Calculated properties

MgZn4Se5 [P3m1] by AMSET without the carriers' screening of phonons (r2SCAN's bands fitted to HSE06's, with spin-orbit coupling) => AMSET-calculated electron mobility μe at 600 K 117 cm²/(V s), n-type PF_max at 600 K calculated with AMSET 3.0 μW/(cm K²), S (AMSET, ne = 10¹⁹ cm⁻³, T = 600 K) -152 μV K⁻¹, peak dimensionless figure of merit for electron carriers at 600 K with an assumed phonon thermal conductivity κph 0.16, AMSET-calculated n-type mobility at 600 K along the axis with the second-highest mobility 123 cm²/(V s), Fröhlich scattering rate for electrons in the pristine material at 600 K 84.8 per ps
Cd2ZnTe2S [Cmc21] by AMSET without the carriers' screening of phonons (r2SCAN's bands fitted to HSE06's, with spin-orbit coupling) => AMSET-calculated electron mobility μe at 600 K 156 cm²/(V s), n-type PF_max at 600 K calculated with AMSET 4.7 μW/(cm K²), S (AMSET, ne = 10¹⁹ cm⁻³, T = 600 K) -153 μV K⁻¹, peak dimensionless figure of merit for electron carriers at 600 K with an assumed phonon thermal conductivity κph 0.23, AMSET-calculated n-type mobility at 600 K along the axis with the second-highest mobility 153 cm²/(V s), Fröhlich scattering rate for electrons in the pristine material at 600 K 75.3 per ps
monoclinic MgNa2SiO4 [Pc, monoclinic] by AMSET without the carriers' screening of phonons (r2SCAN's bands fitted to HSE06's, with spin-orbit coupling) => AMSET-calculated electron mobility μe at 600 K 11 cm²/(V s), n-type PF_max at 600 K calculated with AMSET 1.4 μW/(cm K²), S (AMSET, ne = 10¹⁹ cm⁻³, T = 600 K) -263 μV K⁻¹, peak dimensionless figure of merit for electron carriers at 600 K with an assumed phonon thermal conductivity κph 0.08, AMSET-calculated n-type mobility at 600 K along the axis with the second-highest mobility 11 cm²/(V s), Fröhlich scattering rate for electrons in the pristine material at 600 K 320.1 per ps
tetragonal Ga2BiS4 [P4/nnc, tetragonal] by AMSET without the carriers' screening of phonons (r2SCAN's bands fitted to HSE06's, with spin-orbit coupling) => AMSET-calculated electron mobility μe at 600 K 1 cm²/(V s), n-type PF_max at 600 K calculated with AMSET 1.1 μW/(cm K²), S (AMSET, ne = 10¹⁹ cm⁻³, T = 600 K) -480 μV K⁻¹, peak dimensionless figure of merit for electron carriers at 600 K with an assumed phonon thermal conductivity κph 0.07, AMSET-calculated n-type mobility at 600 K along the axis with the second-highest mobility 1 cm²/(V s), Fröhlich scattering rate for electrons in the pristine material at 600 K 401.3 per ps
tetragonal SiS2 [I-42d, tetragonal] by AMSET without the carriers' screening of phonons (r2SCAN's bands fitted to HSE06's, with spin-orbit coupling) => AMSET-calculated electron mobility μe at 600 K 26 cm²/(V s), n-type PF_max at 600 K calculated with AMSET 14.1 μW/(cm K²), S (AMSET, ne = 10¹⁹ cm⁻³, T = 600 K) -362 μV K⁻¹, peak dimensionless figure of merit for electron carriers at 600 K with an assumed phonon thermal conductivity κph 0.48, AMSET-calculated n-type mobility at 600 K along the axis with the second-highest mobility 19 cm²/(V s), Fröhlich scattering rate for electrons in the pristine material at 600 K 112.0 per ps
ZnAlAsSe [R3m] by AMSET without the carriers' screening of phonons (r2SCAN's bands fitted to HSE06's, with spin-orbit coupling) => AMSET-calculated electron mobility μe at 600 K 214 cm²/(V s), n-type PF_max at 600 K calculated with AMSET 6.1 μW/(cm K²), S (AMSET, ne = 10¹⁹ cm⁻³, T = 600 K) -161 μV K⁻¹, peak dimensionless figure of merit for electron carriers at 600 K with an assumed phonon thermal conductivity κph 0.29, AMSET-calculated n-type mobility at 600 K along the axis with the second-highest mobility 209 cm²/(V s), Fröhlich scattering rate for electrons in the pristine material at 600 K 50.2 per ps
Li3P [P63/mmc] by AMSET without the carriers' screening of phonons (r2SCAN's bands fitted to HSE06's, with spin-orbit coupling) => AMSET-calculated electron mobility μe at 600 K 56 cm²/(V s), n-type PF_max at 600 K calculated with AMSET 8.1 μW/(cm K²), S (AMSET, ne = 10¹⁹ cm⁻³, T = 600 K) -272 μV K⁻¹, peak dimensionless figure of merit for electron carriers at 600 K with an assumed phonon thermal conductivity κph 0.35, AMSET-calculated n-type mobility at 600 K along the axis with the second-highest mobility 48 cm²/(V s), Fröhlich scattering rate for electrons in the pristine material at 600 K 105.1 per ps
monoclinic MgAg2SiSe3S [Cm, monoclinic] by AMSET without the carriers' screening of phonons (r2SCAN's bands fitted to HSE06's, with spin-orbit coupling) => AMSET-calculated electron mobility μe at 600 K 87 cm²/(V s), n-type PF_max at 600 K calculated with AMSET 4.3 μW/(cm K²), S (AMSET, ne = 10¹⁹ cm⁻³, T = 600 K) -194 μV K⁻¹, peak dimensionless figure of merit for electron carriers at 600 K with an assumed phonon thermal conductivity κph 0.22, AMSET-calculated n-type mobility at 600 K along the axis with the second-highest mobility 86 cm²/(V s), Fröhlich scattering rate for electrons in the pristine material at 600 K 86.5 per ps
InSiSe3 [P-31m] by AMSET without the carriers' screening of phonons (r2SCAN's bands fitted to HSE06's, with spin-orbit coupling) => AMSET-calculated electron mobility μe at 600 K 119 cm²/(V s), n-type PF_max at 600 K calculated with AMSET 4.7 μW/(cm K²), S (AMSET, ne = 10¹⁹ cm⁻³, T = 600 K) -170 μV K⁻¹, peak dimensionless figure of merit for electron carriers at 600 K with an assumed phonon thermal conductivity κph 0.22, AMSET-calculated n-type mobility at 600 K along the axis with the second-highest mobility 128 cm²/(V s), Fröhlich scattering rate for electrons in the pristine material at 600 K 84.5 per ps
chalcopyrite CuGaS2 [I-42d] by AMSET without the carriers' screening of phonons (r2SCAN's bands fitted to HSE06's, with spin-orbit coupling) => AMSET-calculated electron mobility μe at 600 K 155 cm²/(V s), n-type PF_max at 600 K calculated with AMSET 6.2 μW/(cm K²), S (AMSET, ne = 10¹⁹ cm⁻³, T = 600 K) -192 μV K⁻¹, peak dimensionless figure of merit for electron carriers at 600 K with an assumed phonon thermal conductivity κph 0.30, AMSET-calculated n-type mobility at 600 K along the axis with the second-highest mobility 152 cm²/(V s), Fröhlich scattering rate for electrons in the pristine material at 600 K 46.2 per ps
orthorhombic Ag2GeO3 [P2_12_12_1, orthorhombic] by AMSET without the carriers' screening of phonons (r2SCAN's bands fitted to HSE06's, with spin-orbit coupling) => AMSET-calculated electron mobility μe at 600 K 22 cm²/(V s), n-type PF_max at 600 K calculated with AMSET 3.3 μW/(cm K²), S (AMSET, ne = 10¹⁹ cm⁻³, T = 600 K) -266 μV K⁻¹, peak dimensionless figure of merit for electron carriers at 600 K with an assumed phonon thermal conductivity κph 0.17, AMSET-calculated n-type mobility at 600 K along the axis with the second-highest mobility 22 cm²/(V s), Fröhlich scattering rate for electrons in the pristine material at 600 K 192.4 per ps
monoclinic HgAg2SiSe2S2 [C2, monoclinic] by AMSET without the carriers' screening of phonons (r2SCAN's bands fitted to HSE06's, with spin-orbit coupling) => AMSET-calculated electron mobility μe at 600 K 54 cm²/(V s), n-type PF_max at 600 K calculated with AMSET 3.1 μW/(cm K²), S (AMSET, ne = 10¹⁹ cm⁻³, T = 600 K) -191 μV K⁻¹, peak dimensionless figure of merit for electron carriers at 600 K with an assumed phonon thermal conductivity κph 0.16, AMSET-calculated n-type mobility at 600 K along the axis with the second-highest mobility 59 cm²/(V s), Fröhlich scattering rate for electrons in the pristine material at 600 K 145.9 per ps
orthorhombic InAgTeSe [I2_12_12_1, orthorhombic], temperature: 600, bands: hse06, carriers: electrons, doping: 19 by AMSET without the carriers' screening of phonons (r2SCAN's bands fitted to HSE06's, with spin-orbit coupling) => AMSET-calculated electron mobility μe at 600 K 369 cm²/(V s), AMSET-calculated n-type mobility at 600 K along the axis with the second-highest mobility 376 cm²/(V s), polar optical phonon (POP) fraction of intrinsic electron scattering at 600 K 94 %, Fröhlich scattering rate for electrons in the pristine material at 600 K 39.7 per ps, electron drift mobility μ computed using AMSET at a carrier density of 10¹⁹ cm⁻³ and 600 K 231 cm²/(V s), σ (AMSET, ne = 10¹⁹ cm⁻³, T = 600 K) 370 S/cm
monoclinic FeSbSe [P2_1/c, monoclinic] by AMSET without the carriers' screening of phonons (r2SCAN's bands fitted to HSE06's, with spin-orbit coupling) => AMSET-calculated electron mobility μe at 600 K 8 cm²/(V s), n-type PF_max at 600 K calculated with AMSET 56.9 μW/(cm K²), S (AMSET, ne = 10¹⁹ cm⁻³, T = 600 K) -619 μV K⁻¹, peak dimensionless figure of merit for electron carriers at 600 K with an assumed phonon thermal conductivity κph 1.71, AMSET-calculated n-type mobility at 600 K along the axis with the second-highest mobility 9 cm²/(V s), Fröhlich scattering rate for electrons in the pristine material at 600 K 73.2 per ps
monoclinic GaCdAgTe3 [Cc, monoclinic], temperature: 600, bands: hse06, carriers: electrons, doping: 19 by AMSET without the carriers' screening of phonons (r2SCAN's bands fitted to HSE06's, with spin-orbit coupling) => AMSET-calculated electron mobility μe at 600 K 421 cm²/(V s), AMSET-calculated n-type mobility at 600 K along the axis with the second-highest mobility 438 cm²/(V s), polar optical phonon (POP) fraction of intrinsic electron scattering at 600 K 93 %, Fröhlich scattering rate for electrons in the pristine material at 600 K 33.7 per ps, electron drift mobility μ computed using AMSET at a carrier density of 10¹⁹ cm⁻³ and 600 K 229 cm²/(V s), σ (AMSET, ne = 10¹⁹ cm⁻³, T = 600 K) 368 S/cm
Cu2ZnSnS4 [I-4] by AMSET without the carriers' screening of phonons (r2SCAN's bands fitted to HSE06's, with spin-orbit coupling) => AMSET-calculated electron mobility μe at 600 K 215 cm²/(V s), n-type PF_max at 600 K calculated with AMSET 7.4 μW/(cm K²), S (AMSET, ne = 10¹⁹ cm⁻³, T = 600 K) -185 μV K⁻¹, peak dimensionless figure of merit for electron carriers at 600 K with an assumed phonon thermal conductivity κph 0.36, AMSET-calculated n-type mobility at 600 K along the axis with the second-highest mobility 214 cm²/(V s), Fröhlich scattering rate for electrons in the pristine material at 600 K 34.4 per ps
tetragonal Ga2AgAsSe2 [I-4m2, tetragonal] by AMSET without the carriers' screening of phonons (r2SCAN's bands fitted to HSE06's, with spin-orbit coupling) => AMSET-calculated electron mobility μe at 600 K 398 cm²/(V s), n-type PF_max at 600 K calculated with AMSET 7.2 μW/(cm K²), S (AMSET, ne = 10¹⁹ cm⁻³, T = 600 K) -134 μV K⁻¹, peak dimensionless figure of merit for electron carriers at 600 K with an assumed phonon thermal conductivity κph 0.34, AMSET-calculated n-type mobility at 600 K along the axis with the second-highest mobility 446 cm²/(V s), Fröhlich scattering rate for electrons in the pristine material at 600 K 34.8 per ps
tetragonal Ga3CuAs2Se2 [P-4m2, tetragonal] by AMSET without the carriers' screening of phonons (r2SCAN's bands fitted to HSE06's, with spin-orbit coupling) => AMSET-calculated electron mobility μe at 600 K 827 cm²/(V s), S (AMSET, ne = 10¹⁹ cm⁻³, T = 600 K) -129 μV K⁻¹, AMSET-calculated n-type mobility at 600 K along the axis with the second-highest mobility 836 cm²/(V s), Fröhlich scattering rate for electrons in the pristine material at 600 K 18.3 per ps, polar optical phonon (POP) fraction of intrinsic electron scattering at 600 K 93 %, σ (AMSET, ne = 10¹⁹ cm⁻³, T = 600 K) 680 S/cm
orthorhombic MgSiN2 [Pna21] by AMSET without the carriers' screening of phonons (r2SCAN's bands fitted to HSE06's, with spin-orbit coupling) => AMSET-calculated electron mobility μe at 600 K 55 cm²/(V s), n-type PF_max at 600 K calculated with AMSET 2.7 μW/(cm K²), S (AMSET, ne = 10¹⁹ cm⁻³, T = 600 K) -218 μV K⁻¹, peak dimensionless figure of merit for electron carriers at 600 K with an assumed phonon thermal conductivity κph 0.15, AMSET-calculated n-type mobility at 600 K along the axis with the second-highest mobility 54 cm²/(V s), Fröhlich scattering rate for electrons in the pristine material at 600 K 71.5 per ps
lapieite (NiCuSbS3), temperature: 600, carriers: electrons, doping: 19 by AMSET, without screening, in r2SCAN with spin-orbit coupling => AMSET-calculated electron mobility μe at 600 K 9 cm²/(V s), S (AMSET, ne = 10¹⁹ cm⁻³, T = 600 K) -498 μV K⁻¹, n-type PF_max at 600 K calculated with AMSET 14.4 μW/(cm K²)
orthorhombic GaLiTeS [Pna2_1, orthorhombic], temperature: 600, bands: hse06, carriers: electrons, doping: 19 by AMSET without the carriers' screening of phonons (r2SCAN's bands fitted to HSE06's, with spin-orbit coupling) => AMSET-calculated electron mobility μe at 600 K 6 cm²/(V s), AMSET-calculated n-type mobility at 600 K along the axis with the second-highest mobility 6 cm²/(V s), polar optical phonon (POP) fraction of intrinsic electron scattering at 600 K 90 %, Fröhlich scattering rate for electrons in the pristine material at 600 K 256.4 per ps, electron drift mobility μ computed using AMSET at a carrier density of 10¹⁹ cm⁻³ and 600 K 5 cm²/(V s), σ (AMSET, ne = 10¹⁹ cm⁻³, T = 600 K) 7 S/cm
K2ZnO2 [Ibam] by AMSET without the carriers' screening of phonons (r2SCAN's bands fitted to HSE06's, with spin-orbit coupling) => AMSET-calculated electron mobility μe at 600 K 9 cm²/(V s), n-type PF_max at 600 K calculated with AMSET 1.3 μW/(cm K²), S (AMSET, ne = 10¹⁹ cm⁻³, T = 600 K) -254 μV K⁻¹, peak dimensionless figure of merit for electron carriers at 600 K with an assumed phonon thermal conductivity κph 0.07, AMSET-calculated n-type mobility at 600 K along the axis with the second-highest mobility 9 cm²/(V s), Fröhlich scattering rate for electrons in the pristine material at 600 K 465.7 per ps
chalcopyrite AlCuSe2 by AMSET without the carriers' screening of phonons (r2SCAN's bands fitted to HSE06's, with spin-orbit coupling) => AMSET-calculated electron mobility μe at 600 K 223 cm²/(V s), n-type PF_max at 600 K calculated with AMSET 6.6 μW/(cm K²), S (AMSET, ne = 10¹⁹ cm⁻³, T = 600 K) -172 μV K⁻¹, peak dimensionless figure of merit for electron carriers at 600 K with an assumed phonon thermal conductivity κph 0.31, AMSET-calculated n-type mobility at 600 K along the axis with the second-highest mobility 216 cm²/(V s), Fröhlich scattering rate for electrons in the pristine material at 600 K 41.1 per ps
MgHg2CdS4 [I-42m] by AMSET without the carriers' screening of phonons (r2SCAN's bands fitted to HSE06's, with spin-orbit coupling) => AMSET-calculated electron mobility μe at 600 K 56 cm²/(V s), n-type PF_max at 600 K calculated with AMSET 2.6 μW/(cm K²), S (AMSET, ne = 10¹⁹ cm⁻³, T = 600 K) -175 μV K⁻¹, peak dimensionless figure of merit for electron carriers at 600 K with an assumed phonon thermal conductivity κph 0.13, AMSET-calculated n-type mobility at 600 K along the axis with the second-highest mobility 56 cm²/(V s), Fröhlich scattering rate for electrons in the pristine material at 600 K 160.9 per ps